- zinc blende gallium arsenide, Se_As-O_As associate, charge +1, spin 1/2, about Cs symmetry, nucleus: Se with 4 Ga at 2.54 to 2.58 Å, part of the defect, 2.58 Å from the atom with the most spin: PBEsol on HSE06 geometries (remark: this charge is never the stable one; the isotropic part lacks core polarization; in a test radical the isotropic part was over 25% off the all-electron value) ⁷⁷Se isotropic hyperfine constant a_iso 68.4 MHz, ⁷⁷Se anisotropic HFCC A_dip (A∥ = A_iso + 2A_dip) 20.0 MHz
- diamond cubic silicon (Fd-3m), F_i-Se_Si associate, charge 0, spin 1/2, about Cs symmetry, nucleus: Se with 3 Si at 2.41 to 2.42 Å and 1 F at 2.50 Å, part of the defect, 2.42 Å from the atom with the most spin: PBEsol on HSE06 geometries (remark: probably depends on the cell's size; sensitive to the k-mesh; the isotropic part lacks core polarization; in a test radical the isotropic part was over 25% off the all-electron value) ⁷⁷Se isotropic hyperfine constant a_iso 394 MHz, ⁷⁷Se anisotropic HFCC A_dip (A∥ = A_iso + 2A_dip) 17.4 MHz